Simulation summary

crystal & symmetry & case & theory & remark & result \\
\hline
alpha-quartz silica & - & fluorine substitutional on oxygen paired with a magnesium substitutional on silicon, charge state 0, total spin 1/2, approximate point group C1 & PBEsol on HSE06 geometries & HSE06, which gave the structure, may spread the hole too far & sum of F atomic spin populations 0.00 electrons; sum of Mg atomic spin populations -0.01 electrons; sum of O atomic spin populations 1.01 electrons; sum of Si atomic spin populations -0.01 electrons \\
bixbyite In2O3 & Ia-3 & interstitial F next to interstitial F, charge -1, spin 1/2, about C1 symmetry & PBEsol on HSE06 geometries & - & sum of F atomic spin populations 0.08 electrons; sum of In atomic spin populations -0.01 electrons; sum of O atomic spin populations 0.93 electrons \\
gallium nitride & - & fluorine interstitial defect paired with a hydrogen interstitial defect, charge state +1, total spin 1/2, approximate point group C1 & DD-PBE0 on HSE06 geometries & a lower, rearranged state exists & sum of F atomic spin populations 0.09 electrons; sum of Ga atomic spin populations 0.00 electrons; sum of H atomic spin populations 0.05 electrons; sum of N atomic spin populations 0.86 electrons \\